r2SCAN run on amorphous InGaZnO4, O atom (bonded to 1 Ga and 2 Zn; 3.17 Å from the defect) at an O vacancy holding one H (charge -1; as H on metal; the missing O was bonded to 1 In, 1 Ga and 1 Zn; nearest metals In at 1.6 Å, Ga at 1.7 Å, Zn at 2.5 Å, Zn at 2.7 Å and Ga at 3.7 Å) (remark: not checked against measurements; a learned potential made the glass; metals trap two of the electrons, and in HSE06 such forms are almost never as stable as charge +1; without the cell's charged background, about 0.2 eV higher per unit of positive charge; with the core hole its sign may differ) finished: initial-state chemical shift of the O 1s binding energy from its mean in the defect-free film = -0.35 eV, O 1s binding energy shift in the initial-state approximation, relative to the same atom without the defect = 0.10 eV